Crystal & System & Theory & Remark & Quadrupole coupling constant C_Q of ¹¹⁵In [MHz] & Electric field gradient asymmetry parameter \\
\hline
amorphous InGaZnO4 cooled from the melt at 3 K/ps & In atom (bonded to 6 O; 3.38 Å from the defect) at interstitial H (charge -1; as H on metal; nearest metals Zn at 1.8 Å, In at 1.9 Å, Zn at 2.5 Å, In at 3.4 Å and Zn at 3.5 Å) & DFT (r2SCAN) & such values missed their lab check, which had only other elements; a learned potential made the glass; usually not the lowest form at this charge; includes a lasting rearrangement of the glass & 219 & 0.45 \\